## gas-phase reaction GeMe3(NEtMe) → GeMe3(NHMe) + C2H4
r2SCAN-D4//PBE0-D3(BJ) results
remark: not checked against measurements
ΔH‡ (298 K), one step: 246.7 kJ/mol

## gas-phase reaction Cu(hfac)2 → Cu(hfac)(CF3) + CF3C(O)CHCO, hfac: hexafluoroacetylacetonate
optB88-vdW//PBE0-D3(BJ) results
remark: the same calculation in ωB97M-V missed its lab check on main-group barriers; the saddle lies below the separated products; a bond opens before this saddle, over an unknown barrier
enthalpy of activation at 298 K for a single step: 196.2 kJ/mol

## Zn(CH3)2 + SiH3N(CH3)2 → Zn(N(CH3)2)(CH3) + SiH3CH3 (ligand exchange, gas phase)
CCSD(T)//ωB97X-D3(BJ) results
remark: not checked against measurements; its basis overbinds saddles with such heavy atoms, so the barrier is probably too low
Δ‡H at 298 K (singlet PES, referenced to separated reactants): 66.6 kJ/mol

## the gas-phase reaction SiMe3(OEt) + NH3 → SiMe3(NH2) + EtOH
r2SCAN-D4//PBE0-D3(BJ) results
remark: not checked against measurements; the barrier from the reactants' complex may be much higher
single-step enthalpy of the transition state relative to separated reactants at 298 K: 133.9 kJ/mol